Computed values

r2SCAN meta-GGA gives the Ir3YLa5(2 0 1) surface (space group Cm, no. 8) a surface energy of 0.60 J/m2.
DFT (PBEsol) predicts that Zn2CaGe2 (space group I4/mmm, no. 139) has an energy of formation of -0.35 eV/atom.
r2SCAN meta-GGA predicts that Be2Ni3 (space group P4/mmm, no. 123) has a density of 7.13 g/cm³, an energy above competing phases of 9 meV/atom, a cohesive energy of 4.67 eV/atom and a states at Fermi level of 0.49 per eV per atom.
r²SCAN+rVV10 predicts that SnCaTe2 (space group Fd-3m, no. 227) has a volume of 32.4 Å³/atom.